{"formula": "vacancy-ordered double perovskite Br6PdRb2", "case": "holes in the valence band", "xc": "r2SCAN+SOC", "remark": "The undoped crystal's own electrons and holes change the coefficient by 10 μV/K or more up to 10¹⁹ per cm³ at 600 K and up to 10²⁰ at 900 K, and the second set's often at heavier doping and lower temperature too. Those values, of which some even have their sign reversed, hang on the gap, and on giving electrons and holes the same relaxation time. r2SCAN usually makes a gap too narrow. HSE06 gives these bands a gap of 1.22 eV", "S at carrier concentration 1e+18 cm⁻³ and T = 600 K [uV/K]": -18, "S at carrier concentration 1e+19 cm⁻³ and T = 600 K [uV/K]": 499, "S at carrier concentration 1e+20 cm⁻³ and T = 600 K [uV/K]": 343, "S at carrier concentration 1e+21 cm⁻³ and T = 600 K [uV/K]": 156}
{"formula": "BaLaNO", "sg": "Pca21", "xc": "r2SCAN", "mean force-constant self-term for Ba [N/m]": 98, "mean force-constant self-term for La [N/m]": 180, "mean force-constant self-term for O [N/m]": 73, "mean force-constant self-term for N [N/m]": 108}
{"formula": "Bi6ZrO12", "sg": "R-3", "xc": "r2SCAN", "remark": "has imaginary modes; may be too low, without LO-TO splitting", "maximum phonon frequency [cm-1]": 672}
{"formula": "Ca3Zr3WN8", "sg": "R-3m", "xc": "r2SCAN", "remark": "has imaginary modes", "most negative phonon frequency [cm-1]": -158, "maximum phonon frequency [cm-1]": 699}
{"formula": "F6LiNaSi", "sg": "P312", "case": "for T = 300 K", "xc": "r2SCAN", "cubic anharmonic force as a percentage of the harmonic force at classical thermal displacements": 15, "percentage share of four-phonon interactions in the scattering of heat-conducting phonons": 16, "wave-like tunneling share of κ_L in percent": 12}
{"formula": "AgDySn", "sg": "P63mc", "xc": "r2SCAN", "percent expansion of the a axis for 1% volume expansion": 0.27, "Δc/c_0 in percent at a ΔV/V_0 of 1%": 0.46}
{"formula": "Ag6CaF8", "sg": "R-3", "xc": "r2SCAN", "Fröhlich coupling constant α for electrons": 3.58, "polaron binding energy E_pol (electron) [meV]": 106, "e⁻ polaron eff. mass [m_e]": 1.2, "Fröhlich coupling constant α for holes": 21.4, "average LO phonon energy [meV]": 28}
{"formula": "BaS3Sr2", "sg": "Immm", "case": "for T = 300 K", "xc": "r2SCAN+rVV10", "intragranular κ_lat along the a axis (grain size 100 nm) [W m⁻¹ K⁻¹]": 3.9, "lattice contribution to the thermal conductivity along b within one grain of size 100 nm [W m⁻¹ K⁻¹]": 3.7, "intragrain lattice thermal conductivity along c for a grain size of 100 nm [W m⁻¹ K⁻¹]": 3.0}
{"formula": "InN2Zr3", "sg": "P63/mmc", "xc": "r2SCAN", "Drude plasma energy [eV]": 2.7, "root-mean-square Fermi velocity [×10⁶ m/s]": 0.29, "Allen–Dynes logarithmically averaged phonon energy [meV]": 24, "λ-weighted rms phonon frequency √⟨ω²⟩ [meV]": 32, "λ⟨(ħω)²⟩ [meV²]": 730, "energy below which phonons contribute 50% of the EPC constant λ [meV]": 22}
{"formula": "BiCaO3", "sg": "R3", "case": "holes in the valence band", "xc": "r2SCAN+SOC", "S at carrier concentration 1e+18 cm⁻³ and T = 900 K [uV/K]": 786, "S at carrier concentration 1e+19 cm⁻³ and T = 900 K [uV/K]": 588, "S at carrier concentration 1e+20 cm⁻³ and T = 900 K [uV/K]": 389, "S at carrier concentration 1e+21 cm⁻³ and T = 900 K [uV/K]": 190}
{"formula": "Ba5O10Ru2", "sg": "C2221", "case": "for T = 300 K", "xc": "r2SCAN", "phonon frequency below which 50% of the heat is carried [cm-1]": 39, "phonon frequency below which 90% of the heat is carried [cm-1]": 389}
{"formula": "MgMnO6Te", "sg": "P312", "xc": "r2SCAN+U and HSE06", "maximum squared thickness-shear coupling factor [%]": 0.5, "highest transverse thin-film piezoelectric coefficient e_31,f [C m⁻²]": 0.33, "largest piezoelectric energy harvesting (PEH) figure of merit [GPa]": 0.99}